Crystal	System	Functional	Remark	Result
elementary step ZrI4(ads) + AlI2(ads) → AlI3(ads) + ZrI3(ads) on Al-terminated D0_23 ZrAl3(110)	-	optB88-vdW//rev-vdW-DF2	this method puts whole depositions too far uphill	energy change of the surface reaction, each species adsorbed on its own 0.34 eV
*CH3CH(CH3)OH → *CH3CH(CH2)OH + *H on CH2CHCH2*-precovered Rh(111), 3.0 CH2CHCH2* nm⁻²	supercell area of 1.01 nm²	rev-vdW-DF2	-	length of the breaking C-H bond in the transition state 1.53 Å; imaginary frequency of the transition state (magnitude, rigid slab) 951 cm⁻¹; Bader charge on the adsorbate in the transition state (net) -0.10 e; zero-point vibrational energy correction to the forward reaction barrier -0.17 eV
splitting of surface-bound HI into adsorbed hydrogen and iodine atoms on Al-terminated Ni2Al3(10-11)	-	harmonic transition-state theory on RPBE//rev-vdW-DF2	the saddle is mainly another motion than the bond's breaking	log10 of the forward rate constant in s⁻¹ at 200 °C 12.0; log10 of the forward rate constant in s⁻¹ at 300 °C 12.1; log10 of the forward rate constant in s⁻¹ at 400 °C 12.2; log10 of the reverse rate constant in s⁻¹ at 300 °C, per site at unit coverages -6.6; log10 γ at 300 °C, γ = reaction probability per gas-surface collision -2.2
amorphous indium-gallium oxide (1:5 In:Ga)	O atom (bonded to 1 In and 2 Ga; 3.23 Å from the defect) at an O vacancy (charge +2; the missing O was bonded to 3 Ga; nearest metals Ga at 1.8 Å, Ga at 2.0 Å, Ga at 2.3 Å, Ga at 2.5 Å and Ga at 3.2 Å)	r2SCAN meta-GGA	not checked against measurements; a learned potential made the glass; includes a lasting rearrangement of the glass; without the cell's charged background, about 0.2 eV higher per unit of positive charge; with the core hole its sign may differ	initial-state ΔBE(O 1s) vs. the O mean in the defect-free film 0.32 eV; O 1s binding energy shift without final-state effects, relative to the same atom in the absence of the defect 0.33 eV
amorphous InGaZnO_x (In/Ga/Zn molar ratio 1/1/2)	O atom (neighbours Ga at 1.81 Å (which has 4 O), Ga at 2.01 Å (4 O), In at 2.11 Å (4 O); 2.4 Å from the defect) at interstitial H (charge -1; as H on metal; nearest metals Ga at 1.6 Å, In at 2.2 Å, Zn at 2.6 Å, Zn at 2.7 Å and Ga at 3.6 Å)	r2SCAN meta-GGA	such values missed their lab check; a learned potential made the glass; usually not the lowest form at this charge; includes a lasting rearrangement of the glass	C_Q (e²qQ/h) of ¹⁷O 4.75 MHz; η_Q 0.51
Al(C2H5)2F* → Al(C2H5)F* + C2H5* on Al/Ru-terminated RuAl(110)	-	harmonic transition-state theory on optB88-vdW//rev-vdW-DF2	the same calculation in rev-vdW-DF2 missed its lab check on barriers	log10 of the forward rate constant in s⁻¹ at 200 °C 12.2; log10 of the forward rate constant in s⁻¹ at 300 °C 12.3; log10 of the forward rate constant in s⁻¹ at 400 °C 12.4; log10 of the reverse rate constant in s⁻¹ at 300 °C, per site at unit coverages 10.7; log10 γ at 300 °C, γ = reaction probability per gas-surface collision 0.0
p-OSG (SiCOH) with 2 CH3 per 3 Si (cell composition Si27C18O45H54)	reaction Si-O + H2S → Si-SH + H-O of one molecule with one Si-O bond, product, one typical site with d(Si–O) = 1.62 Å and ∠Si–O–Si = 141° before reaction, attacked Si bound to 3 O + 1 C, leaving O to 2 Si	r²SCAN+rVV10	the glass is a bond-switching model	Bader charge on the attacked Si atom 3.00 e; QTAIM charge of the leaving O atom -1.47 e; atoms-in-molecules (AIM) net charge of the molecule's sulfur -0.68 e; net atomic charge of the transferred H from Bader analysis 0.65 e
CoCp2 adsorbed on bare wurtzite ZnO(10-10)	non-dissociative adsorption, θ = 0.75 nm⁻²	rev-vdW-DF2//r²SCAN+rVV10	not checked against measurements; the gap nearly closes, so it's sensitive to the cell and method	adsorption energy (negative if bound) -1.10 eV
anatase (titanium dioxide)	substitutional cobalt on the titanium site, charge -2, spin 3/2, about C2 symmetry, nucleus: Ti with 6 O at 1.83 to 2.00 Å, 3.76 Å from the atom with the most spin, mean of 2 alike	DD-PBE0 on HSE06 geometries	hardly checked against measurements for such a metal	A_iso(⁴⁷Ti) -0.32 MHz; dipolar hyperfine constant T for ⁴⁷Ti (A∥ = a_iso + 2T) -0.17 MHz
α-cristobalite SiO2(101) with 4.9 single silanols per nm²	band of the bend of OH bonded to Si (mixed with the Si-O stretch of OH bonded to Si; motion of the slab's own bonds; the higher in wavenumber of 2 such; 2 modes per cell) at the reacting site before the step O-SiMe3* + ZrCl4 → O-ZrCl3* + SiMe3Cl (earlier: SiMe3(NMe2) binds at O-H and loses NMe2 as HNMe2), 1.6 nm² cell	r²SCAN+rVV10	such values missed their lab check in r2SCAN+rVV10	intensity-weighted centroid of the harmonic frequencies 976 cm⁻¹
diamond(111) fully terminated by H, one per top-layer C atom	etch step (*C)2CH2 + H(g) → (*C)CH3 + *C• (H• breaking the C-C back bond; once the site has reacted with 1 H2), 0.88 nm² supercell	transition-state theory on HSE06-D3(BJ)//r²SCAN+rVV10	this method missed its lab check on barriers; semilocal DFT tends to lower or remove radicals' barriers	log10 of the rate per empty site in s⁻¹ for gas-phase reactant at 1 Torr crossing the barrier at 25 °C -13.6; log10 of the rate per empty site in s⁻¹ for gas-phase reactant at 1 Torr crossing the barrier at 250 °C -5.6; log10 of the rate per empty site in s⁻¹ for gas-phase reactant at 1 Torr crossing the barrier at 600 °C -1.3
reaction Co(tmeda)* → Co(CH3N(CH2)CH2CH2N(CH3)CH3)* + H* on Co/Si-terminated CoSi2(110)	tmeda: tetramethylethylenediamine	harmonic transition-state theory on RPBE//rev-vdW-DF2	-	log10 of the forward rate constant in s⁻¹ at 200 °C 6.7; log10 of the forward rate constant in s⁻¹ at 300 °C 8.0; log10 of the forward rate constant in s⁻¹ at 400 °C 8.9; log10 of the reverse rate constant in s⁻¹ at 300 °C, per site at unit coverages 9.1